1. LiAuThTe₃ (space group Cmcm): r²SCAN+rVV10 quadrupole coupling size (Th) 513 MHz, highest NQR line (Th) 142 MHz